Q: What does r2SCAN meta-GGA give for orthorhombic Ni3As [Cmcm, No. 63]?
A: The magnetization M is 0.06 μB per atom.

Q: What does r2SCAN meta-GGA give for tetragonal RbCuPa2S5 [I4/mcm, No. 140]?
A: The magnetization M is 0.22 μB per atom.

Task: estimate the r2SCAN+U result for trigonal SrMgNiF6 [P-31c, No. 163].
Answer: magnetization M 0.22 μB per atom

Q: What does r2SCAN+U give for elpasolite (NH4)2NaCrF6?
A: The magnetization M is 0.17 μB per atom.

Task: estimate the r2SCAN meta-GGA result for monoclinic FePt (iron platinum) [C2/m, No. 12].
Answer: magnetization M 1.75 μB per atom
As measured, FePt (L1_0, P4/mmm) has a saturation moment per atom of 1.7 μB (approximate value, magnetometry).

Q: What does r2SCAN meta-GGA give for orthorhombic Ni14PdPt [Amm2, No. 38]?
A: The magnetization M is 0.70 μB per atom.

Q: What does r2SCAN meta-GGA give for tetragonal Sc2MnPd9 [P4/mmm, No. 123]?
A: The magnetization M is 0.00 μB per atom.

Task: estimate the r2SCAN meta-GGA result for Mg2FeB6 [Pbam].
Answer: magnetization M 0.00 μB per atom

Q: What does r2SCAN+rVV10 give for monoclinic Na2AcNpCl8 [P2/m, No. 10]?
A: The magnetization M is 0.33 μB per atom.

Q: What does r2SCAN meta-GGA give for Ti6VS12 [C2/m]?
A: The magnetization M is 0.00 μB per atom.

Task: estimate the r2SCAN+rVV10 result for tetragonal Cs2ReI5Br [I4mm, No. 107].
Answer: magnetization M 0.00 μB per atom

Q: What does r2SCAN+rVV10 give for rhombohedral Rb3La3PuSe8 [R-3m, No. 166]?
A: The magnetization M is 0.00 μB per atom.

Q: What does r2SCAN meta-GGA give for Ti2PdSn [P4/mmm]?
A: The magnetization M is 0.56 μB per atom.

Q: What does r2SCAN+rVV10 give for monoclinic Ba4Pd [P2/m, No. 10]?
A: The magnetization M is 0.06 μB per atom.

Task: estimate the r2SCAN meta-GGA result for monoclinic Cu2F5 [C2/c, No. 15].
Answer: magnetization M 0.00 μB per atom

Q: What does r2SCAN meta-GGA give for tetragonal AgMnOTe [P4/nmm, No. 129]?
A: The magnetization M is 0.00 μB per atom.